Calculated properties

| Crystal | Symmetry | Case | Theory | Remark | Result |
|---|---|---|---|---|---|
| pentatitanium trisilicide | P63/mcm | O at an interstitial site (O_i), energetically preferred site, O with 6 neighboring Ti | r2SCAN | - | Bader charge on O -1.42 e; oxygen atomic volume V from Bader partitioning 10.6 Å^3 |
| N(CH3)3 adsorbed on Ir(111) | - | - | r²SCAN+rVV10//rev-vdW-DF2 | the same calculation in rev-vdW-DF2 missed its lab check | surface binding energy of the adsorbate, E_b (negative if bound) -1.71 eV; formation energy taking CH4(g), NH3(g) and H2(g) as reference states 1.25 eV |
| the asymmetric 52.2° grain boundary (5 -11 3)/(-5 -9 7) (Σ31) in fcc Al | - | - | RPBE | not checked against measurements; sensitive to the k-points | grain-boundary energy γ_GB 0.44 J m-2 |
| SiIN(CH3)2 on Si-terminated C54-TiSi2(111) | - | - | rev-vdW-DF2 | this method missed its lab check | E_form relative to CH4, NH3, SiH4, HI and H2 gases -0.28 eV |
| Al on Ga's site with added F near the interface of amorphous Al2O3 on amorphous InGaZnO4 | - | 0.4 Å into the amorphous InGaZnO4 from interface 1 | HSE06 | one site in one model; shallow levels aren't counted; includes a wider rearrangement of the stack; a charge that is stable in HSE06 wasn't tried in r2SCAN | equilibrium charge state for E_F = E_VBM of a-InGaZnO4 2 e; thermodynamically stable charge state for E_F at the a-InGaZnO4 CBM -1 e |
| V3B4 | Immm | r2SCAN structure, axes a < b < c | LAK | - | product of bulk resistivity and electron mean free path for current along a, with constant mean free path 8.08 ×10⁻¹⁶ Ω m²; ρ₀λ product along b (constant mean free path approximation) 10.0 ×10⁻¹⁶ Ω m²; (ρ₀λ)_c, constant mean free path 10.5 ×10⁻¹⁶ Ω m²; resistivity × mean free path (constant MFP, based on direction-averaged conductivity) 9.43 ×10⁻¹⁶ Ω m² |
| interstitial O in amorphous In-Ga-Zn oxide (In:Ga:Zn = 1:3:6) | - | at a site where it rests at charge 0 as a peroxide ion, with O bonded to Ga at 1.92 Å, Zn at 2.02 Å, and O bonded to Zn at 2.05 Å, Zn at 2.06 Å, In at 2.65 Å, Fermi level at the conduction band minimum, against ½O2 | DD-PBE0 | a learned potential made the glass; not checked against measurements, and a related check on crystals missed; one site in one model | ΔE_f (charge 0) 1.17 eV; ΔE_f (charge -2) -2.05 eV |
| Mo3Al | Pm-3n | - | RPBE on rescaled r²SCAN geometries | not checked against measurements | bulk ballistic G/A along [100] (T = 300 K) 0.564 ×10¹⁵ S/m² |
| WO2Cl2···SiH3 pre-reaction complex for gas-phase abstraction leading to WO2Cl + SiH3Cl | - | multiplicity = 2 | PBE0-D3(BJ)//ωB97X-D3(BJ) | not checked against measurements; strong spin-orbit coupling is left out | relative enthalpy at 298 K (vs. separated reactants) -30.3 kJ mol⁻¹ |
| gaseous SiF2(NiPr2) | - | name: (diisopropylamido)difluorosilicon | ωB97M-V//ωB97X-D3(BJ) | not checked against measurements | vertical ionization energy 7.80 eV; adiabatic ionization potential 6.59 eV; VEA 0.89 eV; AEA 1.87 eV; negative-ion vertical detachment energy 2.66 eV |
| gaseous SiHCl2⁺ | - | singlet, cation of: dichlorosilyl radical | ωB97X-D3(BJ) | - | r(Si-H) 1.462 Å; Si(center)–Cl(ligand) distance 1.942 Å; Cl–Si–Cl angle 121 °; ∠Cl–Si–H 120 ° |
| Cu_Ta in a-Cu50Ta50 | - | mean across local environments, one per site | RPBE on r²SCAN geometries | not checked against measurements; a learned potential made the glass; only 2 sites gave a value | formation energy of the substitutional atom, bulk Cu and Ta references 0.44 eV |
| zinc blende Zn0.67Mg0.33O with uncompensated vacancies on 2.08% of the O sites | - | stress-free, Zn32Mg16O47 SQS supercell, one configuration | r2SCAN | not checked against measurements | total energy relative to the wurtzite structure 27.3 meV per formula unit |
| dissociative electron attachment to gas-phase SiFClBrI yielding I⁻ and SiFClBr | - | - | r²SCAN-D4//ωB97X-D3(BJ) | not checked against measurements | thermochemical threshold E_th(0 K) 0.03 eV |
| loss of one Br atom from adsorbed Al(C2H5)Br to the surface, forming Al(C2H5)* and Br*, on Al-terminated Al3Ti(110) | - | - | rev-vdW-DF2 | - | r(Al···Br) of the scissile bond in the transition structure 3.25 Å; modulus of the imaginary harmonic frequency of the transition structure on a rigid slab 37 cm-1; net atomic Bader charges summed over the adsorbate in the transition state -0.74 e; zero-point energy contribution to the forward activation barrier 0.00 eV |
| free-standing fluorite (Fm-3m) CeO2(110) slab with 8 cation layers | - | surface loading of 1 NH3 for every 42 Å² of each face | r²SCAN+rVV10 | not checked against measurements | surface energy per unit area (mean of both faces, relative to the crystal and free NH3 at 0 K) 1.10 J m-2; energy relative to the bulk cubic (fluorite, Fm-3m) phase and free NH3 at 0 K 356.2 meV per cation; average adsorption energy E_ads per NH3 molecule, referenced to the clean slab (negative if favourable) -0.880 eV |